Simulation summary

| formula | case | theory | remark | segregation energy from its most stable site in bulk Rh (negative if bound) [eV] |
|---|---|---|---|---|
| high-Σ asymmetric grain boundary in fcc Rh (Σ75, 52.2°, planes (3 -4 0)/(2 -11 10)) with interstitial C | site 45 of 141, sorted from most to least stable with an ML potential, 0.92 solute atoms nm⁻² | r2SCAN | not checked against measurements | -0.22 |